DFT results

We ran r²SCAN on the (10-10) surface plane of hexagonal Zr2Mo3C5 in P-6m2, no. 187 and found that its γ_surf is 2.75 J/m².
We ran r²SCAN+U+rVV10 on monoclinic CuCr2O7 in C2/c, no. 15 and found that its shear modulus is 17 GPa and its modulus of elasticity in tension is 43 GPa.
We ran r²SCAN on tetragonal Ac3Cu4Si4 in P-4m2, no. 115 and found that its shear modulus is 53 GPa and its modulus of elasticity in tension is 133 GPa.
When monoclinic Zn2AlSbTe2 in Cc, no. 9 is calculated with r²SCAN+rVV10, the V/N is 28.5 Å³ per atom.
We ran revTPSS on trigonal MoRe2C in P-3m1, no. 164 and found that its density is 16.01 g/cm³ and its DOS at EF is 0.63 per eV per atom.
When monoclinic AlTiO3 in Cc, no. 9 is calculated with r²SCAN+U, the V/N is 9.6 Å³ per atom.
We ran HSE on orthorhombic CaLuAlO4 in Pnma, no. 62 and found that its computed smallest direct gap is 5.78 eV, its density is 5.46 g/cm³ and its E_compound − E_competing phases is -2 meV per atom.
We ran r²SCAN on hexagonal Ti9Ge2N8 in P63/mmc, no. 194 and found that its shear modulus is 152 GPa and its modulus of elasticity in tension is 376 GPa.
We ran r²SCAN+rVV10 on orthorhombic Ba3InSb3 in Cmce, no. 64 and found that its E_form is -1.12 eV atom⁻¹.
When ZrSi2N4 in R-3m is calculated with r²SCAN, the V/N is 11.3 Å³ per atom.
When wurtzite-derived Zn2SbN3 is calculated with HSEsol, the E_form is 0.04 eV atom⁻¹.
We ran HSE on orthorhombic HfO2 in Pbca, no. 61 and found that its HSE06 Raman shift of the most intense line above 50 cm⁻¹ is 515 cm⁻¹, its dS/dΩ of the strongest Raman line with ω > 50 cm⁻¹ (HSE06) is 51.7 10⁻⁹ per cm and steradian, its HSE06 Raman efficiency summed over all non-longitudinal modes above 50 cm⁻¹ is 351.6 10⁻⁹ per cm and steradian and its strongest-peak-to-total Raman area ratio A_peak/A_total (HSE06) is 15 %.